Simulation summary

Crystal; Symmetry; Case; Functional; Remark; Result
MnAl (manganese aluminum); Pm3̄m, No. 221; under biaxial strain of +2.4% in the (001) plane, other dimensions fixed; PBEsol; -; "mean NN distance 2.565 Å; minimum first-shell distance around Al 2.565 Å; longest Al bond length in the first coordination shell 2.565 Å"
LaIn2; Cmmm; on the lattice of CeIn2; PBEsol; -; "mean NN distance 3.040 Å; average nearest-neighbor distance at the 14-coordinate La site 3.402 Å"
Pb₂SeTe; -; isolated sheet; rev-vdW-DF2; -; "mean NN distance 2.969 Å; thickness between the outermost atoms 9.497 Å; unit-cell edge length a 4.477 Å; lattice parameter b 4.548 Å; mean first-shell distance at the Pb site 2.994 Å"
CuPd₂Ge; Fm3̄m, No. 225; keeping the Pd₂CuSn lattice; r2SCAN; -; "mean NN distance 2.718 Å; average nearest-neighbor distance at the 8-coordinate Ge site 2.718 Å"
Ge₂Sb₂Se₅; P3̄m1, No. 164; uniaxial ε_[11̄00] = +1%, ε⊥ = 0; rev-vdW-DF2; -; "mean NN distance 2.777 Å; minimum first-shell distance around Ge 2.649 Å; longest Ge bond length in the first coordination shell 2.843 Å"
Cu₃BaO₄; Cmmm, No. 65; uniaxial ε_[100] = -2.25%, ε⊥ = 0; r2SCAN; doubtful: the cells may be in different spin or electronic states, so their differences needn't come from the stated change; "mean NN distance 2.013 Å; minimum first-shell distance around Cu 1.896 Å; longest Cu bond length in the first coordination shell 1.941 Å"
BiAu₃Te₄; I4/mmm, No. 139; keeping the In₃BiTe₄ lattice; r2SCAN; -; "mean NN distance 3.120 Å; average nearest-neighbor distance at the 6-coordinate Au site 3.152 Å"
Ga₇P₂As₂Sb₃; R3m, No. 160; keeping the In₇P₂As₂Sb₃ lattice; r2SCAN; -; "mean NN distance 2.626 Å; average nearest-neighbor distance at the 4-coordinate Ga site 2.707 Å"
Al₅Mn₂Sc; I4/mmm, No. 139; under biaxial strain of +1.6% in the (001) plane, other dimensions fixed; r2SCAN; -; "mean NN distance 2.668 Å; minimum first-shell distance around Al 2.606 Å; longest Al bond length in the first coordination shell 2.941 Å"
Sn₃Pd₃Cu₄Ag₂; P3m1, No. 156; keeping the Ag₂Cu₄Ni₃Sn₃ lattice; PBEsol; -; "mean NN distance 2.589 Å; average nearest-neighbor distance at the 14-coordinate Pd site 2.835 Å"
anatase titania; I4₁/amd, No. 141; applied [001]–[100] shear of +2.25%; HSE06; -; "mean NN distance 1.928 Å; minimum first-shell distance around Ti 1.927 Å; longest Ti bond length in the first coordination shell 1.980 Å"
L12 AuCu3; Pm-3m; +3.6% shear strain between [001] and [110]; r2SCAN; -; "mean NN distance 2.609 Å; minimum first-shell distance around Cu 2.609 Å; longest Cu bond length in the first coordination shell 2.676 Å"
TiPt₄SSe₉; P3m1, No. 156; keeping the Hf₄TiSSe₉ lattice; rVV10; -; "mean NN distance 2.559 Å; average nearest-neighbor distance at the 6-coordinate Pt site 2.561 Å"
MgSnSSe; -; isolated sheet, in-plane strain: +0.75%, biaxial; PBEsol; -; "mean NN distance 2.550 Å; thickness between the outermost atoms 4.699 Å; minimum first-shell distance around Se 2.753 Å; longest Se bond length in the first coordination shell 2.753 Å"
Ag₄Pd₄La₃; Immm, No. 71; keeping the La₃Pd₄Zn₄ lattice; r2SCAN; -; "mean NN distance 2.757 Å; average nearest-neighbor distance at the 10-coordinate Ag site 2.944 Å"
Hg₃CdSTe₃; Amm2, No. 38; keeping the MgHg₃STe₃ lattice; r2SCAN; -; "mean NN distance 2.696 Å; average nearest-neighbor distance at the 4-coordinate Cd site 2.781 Å"
Li₃KS₂; R3̄m, No. 166; -; r2SCAN; doubtful; mean NN distance 2.514 Å
Sr2CuPd3P4; P-4m2; on the lattice of Sr2CuNi3P4; r2SCAN; -; "mean NN distance 2.497 Å; mean first-shell distance at the Pd site 2.354 Å"
CuAg; R3̄m, No. 166; uniaxial ε_[0001] = +1.5%, ε⊥ = 0; r2SCAN; -; "mean NN distance 2.735 Å; minimum first-shell distance around Ag 2.735 Å; longest Ag bond length in the first coordination shell 2.777 Å"
Sn₂Pt₄MgSr; R3̄m, No. 166; uniaxial ε_[0001] = +1.5%, ε⊥ = 0; r2SCAN; -; "mean NN distance 2.727 Å; minimum first-shell distance around Sr 3.337 Å; longest Sr bond length in the first coordination shell 3.869 Å"
ZnCdSSe; P6₃mc, No. 186; keeping the MgZnSSe lattice; HSE06; -; "mean NN distance 2.383 Å; average nearest-neighbor distance at the 4-coordinate Cd site 2.511 Å"
ZrBi₂SnO₆; R3, No. 146; applied [0001]–[11̄00] shear of +3%; HSE06; -; "mean NN distance 2.150 Å; minimum first-shell distance around Sn 2.303 Å; longest Sn bond length in the first coordination shell 2.675 Å"
Zn₈S₅Se₂Te; P3m1, No. 156; under biaxial strain of +1.5% in the (0001) plane, other dimensions fixed; r2SCAN; -; "mean NN distance 2.386 Å; minimum first-shell distance around S 2.342 Å; longest S bond length in the first coordination shell 2.407 Å"
Kr; R-3m; -; HSE06+D3; doubtful: two programs disagree under rev-vdW-DF2; "mean NN distance 4.285 Å; unit-cell edge length c 31.50 Å; minimum nearest-neighbour distance for Kr 4.284 Å"
Ti₄CdCaO₈; Amm2, No. 38; keeping the CaMgTi₄O₈ lattice; r2SCAN; -; "mean NN distance 2.026 Å; average nearest-neighbor distance at the 6-coordinate Cd site 2.296 Å"
BiCu₂SrF₈; P1̄, No. 2; keeping the SrAg₂BiF₈ lattice; r2SCAN; -; "mean NN distance 2.103 Å; average nearest-neighbor distance at the 4-coordinate Cu site 2.064 Å"
Al₂Au₂SeS₃; C2, No. 5; keeping the Ag₂Al₂SeS₃ lattice; PBEsol; -; mean NN distance 2.320 Å
beta-vanadia; -; uniaxial ε_[010] = +3%, ε⊥ = 0; r²SCAN+D3(BJ); -; "mean NN distance 1.711 Å; minimum first-shell distance around O 1.576 Å; longest O bond length in the first coordination shell 1.912 Å"
CdMg₂Li₉O₃; P3̄m1, No. 164; keeping the Li₉Mg₂CoO₃ lattice; r2SCAN; -; "mean NN distance 2.160 Å; average nearest-neighbor distance at the 12-coordinate Cd site 2.814 Å"
5H-BaCrO3; P-3m1; on the lattice of BaVO3; r2SCAN; -; "mean NN distance 2.090 Å; average nearest-neighbor distance at the 6-coordinate Cr site 1.935 Å"
YNaSSe; R3m, No. 160; applied [0001]–[11̄00] shear of +3%; HSE06; -; "mean NN distance 2.802 Å; minimum first-shell distance around S 2.742 Å; longest S bond length in the first coordination shell 3.002 Å"
orthorhombic yttrium orthoaluminate; -; under biaxial strain of +1% in the (001) plane, other dimensions fixed; HSE06; -; "mean NN distance 1.982 Å; minimum first-shell distance around Al 1.913 Å; longest Al bond length in the first coordination shell 1.939 Å"